Calculated properties

| crystal | space group | system | functional | remark | result |
|---|---|---|---|---|---|
| In-Zn-O in the amorphous phase (In:Zn at. ratio 5:1) | - | In atom (bonded to 4 O at 2.04 to 2.17 Å), defect-free, melt-quenched sample 4 | LAK on r2SCAN geometries | such values missed their lab check, which had only other elements; a learned potential made the glass | C_Q (e²qQ/h) of ¹¹⁵In -308 MHz |
| fluorinated monoclinic HfO2(-111), with 18.3 F per nm² | - | F atom (bonded to H, and to Hf of the surface; donating an H bond to F) of intact adsorbed HF, coverage 0.76 per nm² | r2SCAN ΔSCF on r2SCAN+rVV10 geometries | not checked against measurements; the surface is metastable, as it has a lower form; a bond of the surface opens | E<sub>B</sub>(F 1s) − E<sub>B</sub>(F 1s, F bonded to H in HF gas) -0.62 eV; ΔBE_initial(F 1s) vs. F bonded to H in HF(g) 2.09 eV; final-state term of ΔBE(F 1s) vs. gas-phase HF (reference F bonded to H) -2.71 eV |
| OH adsorbed on Rh(211) precovered with 1.7 hfac per nm² | - | 1.78 nm² cell, hfac: hexafluoroacetylacetonate | RPBE//rev-vdW-DF2 | the same calculation in rev-vdW-DF2 missed its lab check on clean surfaces; the layer has a lower arrangement that the search missed; the search may have missed a lower arrangement of the layer | formation energy (reference species: H<sub>2</sub>O(g), H<sub>2</sub>(g)) -0.20 eV |
| O/Ru(10-10) at a coverage of 6.5 atoms/nm² | - | recoil ejection of O from the surface, T = 0 K, cell area A = 0.92 nm², E<sub>recoil</sub> = 6.101 eV, outward and ⊥ surface, outermost O bound to 3 substrate Ru atoms, single trajectory | r2SCAN molecular dynamics | - | PE gain (t = 6.56 fs) 1.57 eV; PE gain (t = 14.88 fs) 3.59 eV; PE gain (t = 25.95 fs) 4.48 eV; PE gain (t = 39.97 fs) 4.96 eV; PE gain (t = 62.83 fs) 5.31 eV |
| rearranged fluorinated hex-La<sub>2</sub>O<sub>3</sub>(0001) carrying F and 1.7 adsorbed HF per nm² | - | A = 1.20 nm² per surface cell | r2SCAN+rVV10 | a rebuilt layer, which a real surface needn't reach | change in vacuum level on surface modification, aligned to the potential in the slab interior 0.07 eV |
| the reaction CuH* → Cu* + H* on Al/Cu-terminated θ-CuAl2(101) | - | - | harmonic transition-state theory on RPBE//rev-vdW-DF2 | - | log₁₀ of the forward rate constant k<sub>f</sub> (s⁻¹) at 200 °C 12.4; log₁₀ of the forward rate constant k<sub>f</sub> (s⁻¹) at 300 °C 12.5; log₁₀ of the forward rate constant k<sub>f</sub> (s⁻¹) at 400 °C 12.6; log10 of the reverse reaction rate per site in s⁻¹ at unit coverages and 300 °C 10.8 |
| TiSi | Pnma, No. 62 | vacancy-assisted Sc migration, substituting for Ti, with an Ti vacancy partner, cell setting b < c < a | optB86b-vdW on r2SCAN geometries | the same calculation in r2SCAN missed its lab check | extrinsic diffusion activation energy (fixed vacancy concentration) 3.10 eV |
| SiO<sub>2</sub>/4H-SiC(11-20) stack | - | Si atom (bonded to 4 C at 1.87 to 1.93 Å; 3.0 Å from the defect's centre; 3.8 Å into the 4H-SiC from the interface) at a Si vacancy (charge +1; spin moment 1 μB; 2.2 Å into the 4H-SiC from the interface) in a stack | r2SCAN ΔSCF on HSE06 geometries | atoms' shifts narrowly missed their lab check; one small model of the interface; the mean of any spin-split line; includes a wider rearrangement of the stack; atoms move off their sites; the frozen core made Si's shifts 12% too large in test molecules | ΔE<sub>B</sub>(Si 2p) relative to the same atom in the defect-free system 0.49 eV |
| Al<sub>0.25</sub>Ga<sub>0.75</sub>N with Si<sub>3</sub>N<sub>4</sub> films on its polar faces | - | N atom (bonded to 4 Ga at 1.93 to 1.97 Å; 2.3 Å from the defect's centre; 3.8 Å into the Al0.25Ga0.75N from the interface at the metal face (0001) of Al0.25Ga0.75N) at interstitial H (charge -1; 5.1 Å into the Al0.25Ga0.75N from the interface at the metal face (0001) of Al0.25Ga0.75N) in a stack | HSE06 ΔSCF | atoms' shifts narrowly missed their lab check; one small model of the interface | N 1s binding energy shift referenced to the average in the interior of defect-free Al<sub>0.25</sub>Ga<sub>0.75</sub>N -0.56 eV |
| amorphous SiO_x (x = 1.5) in a supercell of composition Si<sub>44</sub>O<sub>66</sub> | - | reaction Si-O + H2 → Si-H + H-O of one molecule with one Si-O bond, at one 1.62 Å bond picked as typical, with the attacked Si bonded to 3 O and 1 Si, and the leaving O to 2 Si at an angle of 148° to the bond, in the product | r2SCAN+rVV10 | the glass is a bond-switching model | r(Si_attacked–O_leaving) 2.33 Å; Si···H separation of the attacked centre and the guest molecule's attacking atom 1.47 Å; distance between the attacking H of the molecule and the transferred H 3.16 Å; internuclear distance r from the migrating H to the leaving-group O 0.97 Å |
| one additional O atom incorporated in an amorphous Ti<sub>42</sub>Si<sub>8</sub>N<sub>50</sub> matrix | - | in one cell, at the most stable site, with nearby atoms Si 1.64, Ti 2.10, Ti 2.21 Å away, without zero-point energy | RPBE on rescaled r2SCAN geometries | not checked against measurements; a most stable site has a host atom moved to another place, and a lower one may have been missed; a learned potential made the glass | solution energy E<sub>sol</sub> at the lowest-energy site (per atom, referenced to triplet O<sub>2</sub> gas) -4.50 eV |
| β-ZrF<sub>4</sub> (-111) facet | - | reaction Zr* + 4 F* + 3 HI(g) → Zr vacancy + ZrFI3(g) + 3 HF(g) at a top Zr atom (originally bonded to 6 F), A = 1.80 nm² per surface cell | ωB97M-V//r2SCAN+rVV10 | r2SCAN+rVV10 missed its lab check on which materials etch | overall reaction energy, normalised to the number of atoms removed 3.80 eV |
| cubic In<sub>2</sub>O<sub>3</sub> | - | W–Ga complex (W<sub>In</sub>–Ga<sub>In</sub>), charge +3, on the In site with 6 O at 2.13 to 2.23 Å, atom: O with 1 Ga at 2.05 Å, 1 W at 2.10 Å, 2 In at 2.30 to 2.35 Å and 1 O at 2.56 Å, 2.1 Å from the defect | r²SCAN | - | O Bader charge q (ground state) -1.27 e; change in O Bader charge relative to the perfect crystal 0.02 e |
| pristine Pd(111) | - | C atom (in CO; bonded to O, and to 3 Pd of the surface) of reacted Mo(CO)6 (split into C5MoO5 (on Pd) and CO (on Pd)), coverage = 0.95/nm2 | RPBE ΔSCF on r2SCAN+rVV10 geometries | its lab check passed, but had no case like this; other products may be lower | binding energy of the C 1s photoemission line (zero at the Fermi level, calibrated using one measured line) 285.55 eV |
| gas-phase reaction between SiCl(CH<sub>3</sub>)<sub>3</sub> and atomic F yielding SiCl(CH<sub>2</sub>)(CH<sub>3</sub>)<sub>2</sub> and HF by abstraction | - | - | r2SCAN-D4//ωB97X-D3(BJ) | - | 298 K reaction enthalpy -147.6 kJ/mol |
| gaseous GaH(OiPr) | - | name: hydrido(isopropoxo)gallium | G0W0@ωB97X-D3(BJ)//ωB97X-D3(BJ) | not checked against measurements | negative of the energy of occupied level 7 relative to vacuum, counted from the highest, degenerate levels grouped 12.9 eV; negative of the energy of occupied level 8 relative to vacuum, counted from the highest, degenerate levels grouped 13.1 eV; negative of the energy of occupied level 9 relative to vacuum, counted from the highest, degenerate levels grouped 14.0 eV; negative of the energy of occupied level 10 relative to vacuum, counted from the highest, degenerate levels grouped 14.2 eV; negative of the energy of occupied level 11 relative to vacuum, counted from the highest, degenerate levels grouped 14.5 eV; negative of the energy of occupied level 12 relative to vacuum, counted from the highest, degenerate levels grouped 14.8 eV |
| bare rutile SnO2(110) | - | ordered monolayer of the phosphonic acid C10H6F17O3P (R-PO(OH)2 → RPO3H* + H*, R = 1H,1H,2H,2H-perfluorodecyl, H* on a surface anion), 2.33 molecules per nm², 1 per cell | rev-vdW-DF2 | not checked against measurements; sensitive to the slab's thickness; protons moved, so the layer isn't quite the equation's product | monolayer formation energy per molecule from the uncoated substrate and the vapor (negative values favorable) -4.36 eV; areal reaction energy ΔE/A (uncoated surface and gas as reference, ΔE < 0 favorable) -10.2 eV/nm² |
| Mg/Zr co-substituted AlN in the layered hexagonal phase, kept flat, with cation-site fractions of 8.33% and 8.33%, respectively | - | Al<sub>40</sub>Mg<sub>4</sub>Zr<sub>4</sub>N<sub>48</sub> SQS supercell, one configuration, coherent with wurtzite (0001) at +2% biaxial strain | HSE06 on r2SCAN+rVV10 geometries | this method missed its lab check | computed band gap (counting any defect levels) 2.77 eV |
| Cu | Fm-3m, No. 225 | ordered substitutional alloy with Zn occupying 1/16 of the Cu sites, neutral Cu<sub>15</sub>Zn cell of space group Im-3m, uniaxial tension along [110], other stress components relaxed | r²SCAN | - | d(Cu–Cu) (most elongated Cu–Cu bond, tensile strain ε = 0%) 2.525 Å; d(Cu–Cu) (most elongated Cu–Cu bond, tensile strain ε = 1%) 2.551 Å; d(Cu–Cu) (most elongated Cu–Cu bond, tensile strain ε = 2.5%) 2.590 Å; d(Cu–Cu) (most elongated Cu–Cu bond, tensile strain ε = 5%) 2.656 Å; d(Cu–Cu) (most elongated Cu–Cu bond, tensile strain ε = 6.2%) 2.690 Å; d(Cu–Cu) (most elongated Cu–Cu bond, tensile strain ε = 7.5%) 2.725 Å |
| an extra Rh atom in borosilicate glass with four B to 15 Si | - | charge 0, mean over cells | r²SCAN | the glass is a bond-switching model | q<sub>Bader</sub>(Rh) at the migration saddle 0.10 e; saddle-point net spin moment for migration 1 μB; NN distance of Rh (migration transition state, TS) 2.39 Å; glass strain energy at the top of the migration barrier 0.57 eV |
| Ga<sub>2</sub>O<sub>3</sub> (amorphous) | - | O atom (bonded to 3 Ga; 3.95 Å from the defect) at interstitial H (charge +1; as a hydroxyl; nearest metals Ga at 2.4 Å, Ga at 2.5 Å, Ga at 3.0 Å, Ga at 3.1 Å and Ga at 3.2 Å) | LAK on r2SCAN geometries | such values missed their lab check; a learned potential made the glass | ¹⁷O quadrupolar coupling constant C_Q 6.66 MHz |
| Si(100)-(2×1), with one F on each dimer atom | - | etch step (*Si)2(*SiF)SiF → the surface without it + SiF2(g) (SiF2 leaving, with its neighbour's F; biaxially strained by +2%), 1.23 nm² cell | r2SCAN+rVV10 | for the first to leave a perfect terrace | change in supercell dipole along the outward surface normal, from the pre-reaction surface to the post-reaction surface free of gaseous products 0.18 e Å |
| CaF2 | Fm-3m | interstitial Ta, in the lowest form on its migration path | r²SCAN | the supercell may bias an open shell's anisotropy; not checked against measurements | lowest principal value of the defect elastic dipole, q = +2, Fermi energy at the valence-band maximum (expansion positive) 10.4 eV; middle eigenvalue of the elastic dipole tensor, charge state +2, E<sub>F</sub> at the valence band maximum (positive for lattice expansion) 12.0 eV; P<sub>1</sub> in the +2 charge state for E<sub>F</sub> = E<sub>v</sub> (elastic dipole principal values ordered P<sub>1</sub> ≥ P<sub>2</sub> ≥ P<sub>3</sub>, positive for dilatation of the crystal) 12.0 eV |
| rhombohedral LaAlO<sub>3</sub> | - | N atom occupying an O lattice site, μ<sub>i</sub> = μ<sub>i</sub>(pure element) for every species | r2SCAN with HSE06 band edges | not checked against measurements | formation energy (E<sub>F</sub> = E<sub>g</sub>/2) 4.98 eV; lowest-formation-energy charge state at midgap -1 e |
| Cu on Ga's site near the interface of amorphous Al2O3 on amorphous InGaZnO4 | - | 0.5 Å into the amorphous InGaZnO4 from interface 2, at a site bonded to 5 O, Fermi level at the VBM of amorphous InGaZnO4, against fcc Cu and α-Ga | HSE06 | one site in one model; a hybrid's energy for a metal is a doubtful reference; not checked against measurements | formation energy (q = 0) 3.79 eV; formation energy (q = -1) 5.10 eV; formation energy (q = -2) 8.26 eV |
| ZnTe | F-43m | Sb on Te's site, charge -1, no free-carrier scattering, 1e20 defects/cm³, 300 K, relaxation-time approximation | r2SCAN + T-matrix and Boltzmann transport | this method missed its lab check on dopants that give free carriers; the defect's scattering is probably a little low; the change in the bonds probably reaches beyond the atoms calculated | upper cutoff frequency for 50% of the cumulative phonon thermal conductivity 0.98 THz; cutoff phonon mean free path for 50% accumulation of κ<sub>lat</sub> 390 nm |
| wurtzite AlN | P6<sub>3</sub>mc, No. 186 | Si–O complex (Si<sub>Al</sub>–O<sub>N</sub>), charge -1, spin 1/2, about Cs symmetry, nucleus: Al with 4 N at 1.88 to 1.90 Å, 3.26 Å from the atom with the most spin, mean of 2 alike | PBEsol on HSE06 geometries | - | ²⁷Al quadrupolar coupling constant 2.07 MHz; site spin magnetisation (Voronoi-cell integration) 0.013 electrons |
| β-Si<sub>3</sub>N<sub>4</sub>(10-10) with NH<sub>2</sub> and NH coverages of 4.5 and 4.5 nm⁻² | - | band of the umbrella of CH3 bonded to Si (3 modes per cell) at the reacting site after the step N-H* + SiMe3(NMe2) → N-SiMe3* + HNMe2, A<sub>cell</sub> = 1.3 nm² | HSE06-D3(BJ) | not checked against measurements; the product may have lower forms | IR band intensity per simulation cell (electric field along the surface normal) 30 km/mol |
| SiGe (F-43m) with Zn on 3.12% of the Si sites (7.3×10²⁰ cm⁻³) | - | ordered alloy, periodic array of neutral dopants, at the undoped r2SCAN lattice, no spin-orbit coupling | LAK on r2SCAN geometries | the same calculation in HSE06 missed its lab check | optical effective mass of the undoped host at the same hole concentration in the rigid-band approximation 0.363 m0; unscreened plasma energy E<sub>p</sub> for an equal density of holes in the frozen band structure of the undoped crystal 2.36 eV |
| (10-10) surface of GaN with one NH<sub>2</sub> bonded to each surface Ga and one H bonded to each surface N | - | recoil ejection of Ga(NH2) from the surface, single 12.65 eV recoil event, entire Ga(NH<sub>2</sub>) fragment knocked perpendicularly away from the surface, initially held by 3 Ga–N bonds with its Ga atom 2.47 Å lower than the highest atom, lateral cell area 0.99 nm², 0 K | r2SCAN molecular dynamics | may be off, as the trajectory didn't conserve energy well | normal kinetic energy of Ga(NH<sub>2</sub>) at 10.3 fs 11.17 eV; normal kinetic energy of Ga(NH<sub>2</sub>) at 20.8 fs 8.55 eV; normal kinetic energy of Ga(NH<sub>2</sub>) at 32.8 fs 5.91 eV; normal kinetic energy of Ga(NH<sub>2</sub>) at 47.8 fs 3.73 eV; normal kinetic energy of Ga(NH<sub>2</sub>) at 68.8 fs 2.09 eV; normal kinetic energy of Ga(NH<sub>2</sub>) at 97.3 fs 0.80 eV |
| [WF<sub>4</sub>(OH)(H<sub>2</sub>O)]/[WF<sub>4</sub>(OH)(H<sub>2</sub>O)]⁻ redox pair in water | - | - | ωB97M-V/SMD//B3LYP-D4 with no outer waters and a literature proton hydration energy | this method missed its lab check; the method's mean absolute error on like measurements is 0.49 V | standard electrode potential relative to the standard hydrogen electrode (SHE) -0.23 V |
| interstitial H near the interface of Si3N4 on Si(111) | - | 0.9 Å into the amorphous Si3N4 from interface 1, bonded to 1 N at charge +1, bonded to 1 N at charge -1 | TASK | one site in one model; a metastable level in HSE06; the H stays a proton, with its electrons on the stack's own atoms; the same calculation in HSE06 missed its lab check | E(0/-1) − E<sub>V</sub>, with E<sub>V</sub> of Si 0.59 eV |